We ran DFT-HSE06 on BaPtZn (P63/mmc, #194) (+2% strain along the [11-20] axis, no transverse cell relaxation) and found that its softest optical mode frequency at q = 0 (negative if unstable) is 45.95 cm-1.

When beta-brass (ZnCu) (Pm-3m) is calculated with WC, the average DOS within approximately ±0.4 eV of the Fermi level is 0.233 states/eV per atom.

We ran DFT-PBEsol on ScGa2AlN4 (P-42m, #111) and found that its bulk elastic modulus is 177 GPa.

We ran DFT-r2SCAN on LaIn4AgS8 (R3m, #160) (remark: without LO-TO splitting) and found that its highest optical phonon frequency at Γ is 340 cm-1.

We ran LAK on NiCoS2 (P-4m2, #115) (remark: not the ground state) and found that its average DOS within approximately ±0.2 eV of the Fermi level is 0.629 states/eV per atom, its Fermi-surface average of v_F is 3.273 10⁵ m/s, its DOS spin polarization near E_F is 51.32 % and its highest spin magnetic moment among all atomic sites is 1.947 μB.

We ran DFT-HSE06 on Rb2H2Te (C2/c) (-0.8% biaxial strain in the (100) plane) and found that its calculated energy band gap is 3.72 eV.

We ran DFT-r2SCAN on Ti3GaC2 (P63/mmc) and found that its intrinsic resistivity at 300 K is 18.6 micro-ohm cm.

When BiGaTe3 (Cmc21, #36) is calculated with HSE06+D3(BJ) (remark: without LO-TO splitting), the highest optical phonon frequency at Γ is 239 cm-1.

We ran HSEsol+SOC on Hf3PtSe8 (P-3m1, #164) (biaxial ε_∥ = +1.6%, (0001) plane) and found that its calculated lowest direct bandgap is 1.494 eV.

We ran DFT-PBEsol on FePt2In (P4/mmm) (remark: not the ground state) and found that its v_L (polycrystal) is 4.194 km/s, its shear sound speed (polycrystalline) is 1.919 km/s and its elastic-constant Debye temperature T_D is 259.4 K.

When Sc2HfAlC (P4/mmm, #123) is calculated with DFT-r2SCAN, the intrinsic resistivity at 300 K is 23.4 micro-ohm cm.

When Ni4Sn5Ge3 (P-43m, #215) is calculated with DFT-PBEsol (remark: without LO-TO splitting), the highest optical phonon frequency at Γ is 219 cm-1.

When CaMgAu2 (P4/mmm) is calculated with DFT-PBEsol, the elastic-constant Debye temperature T_D is 210.1 K.

When InGa3As4 (Amm2, #38) is calculated with DFT-r2SCAN, the V/N is 25.5 Å3/atom.

When Ta2RuAl (Immm, #71) is calculated with PBEsol+DMFT, the max. long-lived d moment (PM state) is 0.091 μB, the largest unscreened (instantaneous) d-shell local moment is 1.480 μB and the quasiparticle mass enhancement factor m*/m_b is 1.053.

When SrAuSb (P-6m2, #187) (uniaxial strain ∥ [11-20]: +0.8%) is calculated with DFT-HSE06, the average DOS within approximately ±0.2 eV of the Fermi level is 0.090 states/eV per atom, the total energy per atom referenced to zero strain is 0.564 meV per atom and the uniaxial stress (tension positive) is 0.833 GPa.

We ran r2SCAN+rVV10 on Sc4RuCo (I422, #97) and found that its calculated energy band gap is 0.00 eV.

When Rb2GeF4Br2 (I4/mmm, #139) (+2.25% biaxial (100) strain at constant perpendicular cell length) is calculated with DFT-r2SCAN, the softest optical mode frequency at q = 0 (negative if unstable) is 42.22 cm-1, the average high-frequency dielectric constant is 2.204 and the long-wavelength index of refraction (isotropic average) is 1.484.

When SiGe5N8 (Cc) is calculated with DFT (LDA) (remark: doubtful: it includes the strain energy of another functional's geometry), the energy relative to the composition-weighted average of Si3N4 and Ge3N4 in their P31c forms is -2.081 meV per atom.

We ran DFT-PBEsol on SrCaO2 (R-3m) and found that its V/N is 15.2 Å3/atom.

When Ti4PtZn (P4/mmm, #123) is calculated with DFT-HSE06, the calculated energy band gap is 0.00 eV.

We ran EAM (force field) on β1-Cu3Al (uniaxial strain ∥ [111]: +0.75%) and found that its softest optical mode frequency at q = 0 (negative if unstable) is 206.0 cm-1.

When bismuth selenide (P21/m, #11) (-4.5% biaxial (100) strain at constant perpendicular cell length) is calculated with DFT-PBEsol (remark: doubtful), the average high-frequency dielectric constant is 18.96 and the long-wavelength index of refraction (isotropic average) is 4.354. In experiments on unstrained Bi2Se3 (R-3m), the electronic permittivity is 29 (in the basal plane, 298 K, free-carrier (Drude) part separated, infrared reflectance oscillator fit).

When Cu3PTe4 (P-43m) is calculated with HISS (remark: without LO-TO splitting), the highest optical phonon frequency at Γ is 327 cm-1.

When CaNiSi3 (I4mm, #107) is calculated with SevenNet-0 (machine-learned potential) (remark: without LO-TO splitting), the highest optical phonon frequency at Γ is 353 cm-1.

When Li2SiSeS2 (Cc) is calculated with r2SCAN+D3(BJ), the V/N is 20.2 Å3/atom.

We ran SevenNet-l3i5 (machine-learned potential) on CaCu2Te2 (P-3m1, #164) and found that its formation enthalpy is -0.64 eV atom⁻¹.

When Sr3VBiO8 (R3m, #160) is calculated with PBEsol+U, the average high-frequency dielectric constant is 4.151, the long-wavelength index of refraction (isotropic average) is 2.037 and the refractive index difference n_e − n_o is -0.046.

We ran DFT-PBEsol on Ti4HfC4 (I4/m, #87) and found that its average DOS within approximately ±0.2 eV of the Fermi level is 0.276 states/eV per atom, its Hill shear modulus is 160.4 GPa, its aggregate Young's modulus Y (VRH) is 386.0 GPa, its C11 is 444.9 GPa, its C12 is 87.65 GPa and its C13 is 96.40 GPa.

We ran rSCAN on TaVC2 (Pmmn) and found that its average DOS within approximately ±0.2 eV of the Fermi level is 0.450 states/eV per atom.

When Hf3S5Se (Cm, #8) is calculated with r2SCAN+rVV10, the hole effective mass (harmonic mean over directions) is 0.474 m_0.

When PtAg3 (Pm-3m) is calculated with r2SCAN+SOC, the calculated energy band gap is 0.00 eV.